Calculated properties

formula & space group & functional & result \\
\hline
Nb2NiPd & No. 123 & r²SCAN & mean Bader basin volume (Nb) 14.3 Å³; mean Bader basin volume (Ni) 13.9 Å³; mean Bader basin volume (Pd) 17.9 Å³ \\
SrMg2Au2 & I4/mmm & r²SCAN & mean Bader basin volume (Sr) 20.1 Å³; mean Bader basin volume (Mg) 7.7 Å³; mean Bader basin volume (Au) 41.4 Å³ \\
Mn2Co2NiPtGa2 & No. 115 & r²SCAN & mean Bader basin volume (Mn) 10.4 Å³; mean Bader basin volume (Co) 12.1 Å³; mean Bader basin volume (Ni) 13.0 Å³; mean Bader basin volume (Pt) 19.3 Å³; mean Bader basin volume (Ga) 11.8 Å³ \\
Lu2Cr2C3 & No. 12 & r²SCAN & mean Bader basin volume (Lu) 13.7 Å³; mean Bader basin volume (Cr) 10.6 Å³; mean Bader basin volume (C) 13.4 Å³ \\
Bi5O7F & C2/m & r2SCAN+rVV10 & mean Bader basin volume (Bi) 21.2 Å³; mean Bader basin volume (O) 14.0 Å³; mean Bader basin volume (F) 17.8 Å³ \\
La5Pt2In4 & No. 55 & r²SCAN & mean Bader basin volume (La) 24.1 Å³; mean Bader basin volume (Pt) 28.4 Å³; mean Bader basin volume (In) 32.5 Å³ \\
Y2NiSi3 & No. 191 & r²SCAN & mean Bader basin volume (Y) 15.4 Å³; mean Bader basin volume (Ni) 18.1 Å³; mean Bader basin volume (Si) 20.6 Å³ \\
TaNbC2 & No. 160 & r²SCAN & mean Bader basin volume (Ta) 10.6 Å³; mean Bader basin volume (Nb) 11.8 Å³; mean Bader basin volume (C) 11.6 Å³ \\
Ca2Ag3Sn2 & C2/m & r²SCAN & mean Bader basin volume (Ca) 15.2 Å³; mean Bader basin volume (Ag) 24.6 Å³; mean Bader basin volume (Sn) 31.9 Å³ \\
Sr8Ga16S31 & P1 & r²SCAN & mean Bader basin volume (Sr) 19.6 Å³; mean Bader basin volume (Ga) 13.3 Å³; mean Bader basin volume (S) 30.1 Å³ \\
Sr2CaSiO & No. 123 & r²SCAN & mean Bader basin volume (Sr) 19.4 Å³; mean Bader basin volume (Ca) 15.3 Å³; mean Bader basin volume (Si) 49.9 Å³; mean Bader basin volume (O) 15.7 Å³ \\
Ba2RuIrSi2 & No. 115 & r2SCAN+rVV10 & mean Bader basin volume (Ba) 38.3 Å³; mean Bader basin volume (Ru) 19.8 Å³; mean Bader basin volume (Ir) 23.6 Å³; mean Bader basin volume (Si) 23.4 Å³ \\